First-principles data

compound  system  theory  remark  core-level O 1s binding-energy shift (relative to O bonded to Ru in gaseous RuO4) [eV]
SiO2(101) (α-cristobalite, OSiMe3: 2.4 nm⁻², OH: 2.4 nm⁻²)  O atom (in O4Ru; bonded to Ru, and to Si of the surface) of reacted RuO4 (turned into CH3O4Ru (with CH3 from the slab, on Si)), 0.61 nm⁻² coverage  HSE06 ΔSCF on r2SCAN+rVV10 geometries  not checked against measurements; one of several forms of this termination; other products may be lower  -2.92